Calculated properties

1. Hf3BN2 [Immm]: r²SCAN+SOC density of states within about 0.2 eV of the Fermi energy 0.206 states/eV per atom
2. BaNi [P63/mmc]: PBEsol+SOC density of states within about 0.2 eV of the Fermi energy 0.805 states/eV per atom
3. TiNbSnC [P6₃mc], on the lattice of TiNbGaC: DFT (LDA) density of states within about 0.2 eV of the Fermi energy 0.460 states/eV per atom
4. Ru₇Al [Fm3̄m]: optB88-vdW (remark: doubtful) density of states within about 0.2 eV of the Fermi energy 1.206 states/eV per atom